First-principles data

According to LAK on r2SCAN geometries, an O atom (bonded to 2 In, 1 Ga and 1 Zn; to 2 In and 1 Ga without the defect; 3.74 Å from the defect) at interstitial H (charge +1; as a hydroxyl; nearest metals Zn at 2.3 Å, Zn at 2.4 Å, Ga at 2.5 Å, Ga at 2.8 Å and In at 3.2 Å) in a-InGaZnO4 obtained at a quenching rate of 270 K ps⁻¹ (remark: such values missed their lab check; a learned potential made the glass) has a ¹⁷O quadrupolar coupling constant C_Q of 4.54 MHz.